Q: What does B3LYP-D4/C-PCM with 12 explicit outer waters give for the water-solvated [CoCl2(OH)(H2O)3] complex (octahedral, S = 0) (remark: a species often fell apart among outer waters)?
A: The Co–Cl bond length (avg.) is 2.265 angstrom, the average cobalt–hydroxide bond distance is 1.883 angstrom, the mean bond length ⟨Co–O_w⟩ is 1.968 angstrom, the no. of H-bonds donated to outer H₂O is 6 and the number of hydrogen bonds accepted from outer-sphere water molecules is 6.

Q: What does DFT (LDA) give for monoclinic (P21/c) HfO2 with Sn on 6.25% of the cation sites and uncompensated vacancies on 3.12% of the O sites (stress-free, one quasi-random Hf30Sn2O62 cell) (remark: not checked against measurements)?
A: The energy relative to the polar orthorhombic Pca2_1 phase is -31.1 meV per formula unit.

Task: estimate the r2SCAN with semicore states result for an In atom (bonded to 6 O at 2.08 to 2.43 Å) in amorphous In-Ga-Zn oxide (In:Ga:Zn = 2:1:3) (defect-free, quenched sample 1) (remark: such values missed their lab check, which had only other elements; a learned potential made the glass).
Answer: ¹¹⁵In NMR quadrupolar coupling parameter C_Q -225 MHz

Q: What does RPBE-D3//r2SCAN+rVV10 give for Si(nPr)(OMe)3 adsorbed on dried amorphous SiO2, with strained, exposed Si and 1.4 free OH per nm² (coverage 0.69 × 10¹⁴ cm⁻², molecular state) (remark: the same calculation in r2SCAN+rVV10 missed its lab check; one small patch, and a learned potential made the glass; the surface is metastable, as it has a lower form)?
A: The adsorption energy, negative when adsorption is favourable is -1.55 eV.

Task: estimate the ωB97X-D3(BJ) result for gaseous AlEt (name: ethylaluminium).
Answer: Hirshfeld atomic charge of Al 0.24 e and Hirshfeld charge of the ethyl ligand -0.24 e

Task: estimate the HSE06 on r2SCAN geometries result for an O atom (bonded to 4 In at 2.18 to 2.47 Å) in amorphous In-Ga-Zn oxide (In:Ga:Zn = 5:1:3) (defect-free, quenched sample 1) (remark: such values missed their lab check; a learned potential made the glass).
Answer: ¹⁷O NMR quadrupolar coupling parameter C_Q 2.83 MHz

Task: estimate the DFT-r2SCAN result for H at an interstitial site (H_i) in InP (total magnetization (μB): 1 for q = 0, 0 for q = -1, metastable minimum for q = 0) (remark: one charge is never the lowest (negative U); such energies were too low in their lab check).
Answer: vertical luminescence energy for conduction-band electron capture, initial defect charge 0 0.08 eV and vertical valence-band-to-defect transition energy, initial charge 0 0.95 eV

Q: What does r2SCAN+rVV10 give for a surface Hf atom (bonded to 6 O, and to O of the adsorbate; 1.8 Å below the adsorbate-free surface's top heavy atom; one of 2 alike) beside reacted acetylacetone (enol) (split into C5H7O2 (on Hf) and H (on O)) on hydroxylated monoclinic HfO2(-111), with 2.3 terminal OH and 2.3 bridging OH per nm² (coverage 0.76 per nm²) (remark: other products may be lower)?
A: The shortest Hf-O bond distance is 2.06 angstrom, the longest Hf–O bond length is 2.28 angstrom and the bond length between surface Hf and adsorbate O is 2.23 angstrom.

Task: estimate the DFT (LDA) result for La,Ti-codoped t-ZrO2 (P42/nmc) with 12.5% La and 6.25% Ti on the cation sublattice and 3.12% of O sites vacant for charge compensation (fully relaxed, single Zr26La4Ti2O62 SQS) (remark: not checked against measurements; the tetragonal cell is distorted, and is tetragonal only on average).
Answer: shortest axis of the pseudocubic unit cell 5.092 angstrom, intermediate-length cell edge in the pseudocubic setting 5.123 angstrom and maximum pseudocubic lattice parameter 5.135 angstrom

Task: estimate the r2SCAN ΔSCF result for a Ga atom (neighbours O at 1.85, 1.93, 1.93, 1.96 and 2.09 Å; nearest metal Zn at 3.04 Å; 2.68 Å from the defect) at interstitial H (charge +1; as a hydroxyl; nearest metals In at 2.5 Å, Ga at 2.6 Å, Ga at 2.7 Å, Zn at 2.7 Å and In at 3.0 Å) in amorphous InGaZnO4 (remark: not checked against measurements; a learned potential made the glass; without the cell's charged background, about 0.2 eV higher per unit of positive charge).
Answer: Ga 2p core-level binding energy shift relative to the Ga average in the defect-free film -0.13 eV

Q: What does r2SCAN+rVV10//rev-vdW-DF2 give for the reaction of adsorbed NH3 with adsorbed I to form adsorbed NH2 and HI on silicon-terminated RhSi(011) (MnP-type structure with b < a < c) (remark: the same calculation in rev-vdW-DF2 missed its lab check)?
A: The activation energy E_a (reference: reactants adsorbed separately) is 1.51 eV.

Q: What does r2SCAN+rVV10 give for PH3-adsorbed hydroxylated α-Al2O3 (0001) surface, 15.3 bridging OH groups/nm² (coverage 0.73 × 10¹⁴ cm⁻², molecular state)?
A: The distortion energy of the surface on adsorption is 0.02 eV, the E_def(adsorbate) is 0.01 eV, the interaction term of the adsorption energy, with adsorbate and surface in their deformed geometries is -0.35 eV, the adsorption energy contribution from nonlocal vdW correlation is -0.14 eV, the ΔZPE of adsorption is 0.05 eV and the highest harmonic wavenumber of the adsorbate is 2431 cm-1.